rev-vdW-DF2//r2SCAN+rVV10 gives the etch step (*O)3Si(OSi(CH3)3) + H2O(g) → (*O)2Si(OH)(OSi(CH3)3) + *OH (H2O breaking the Si-O back bond) on amorphous SiO2 with 2.1 OSiMe3 and 2.1 OH per nm² (at the Si that starts bonded to O at 1.59, O at 1.61, O at 1.65 and O at 1.65 Å, whose 1.65 Å bond breaks, 1.45 nm² cell) (remark: r2SCAN+rVV10 missed its lab check on barriers; one patch of a glass that a learned potential made; one site of one small amorphous model) a ΔE‡ relative to the adsorbed reactants of 1.03 eV, an E_TS (relative to separated reactants) of 0.72 eV and a reverse barrier of 1.76 eV.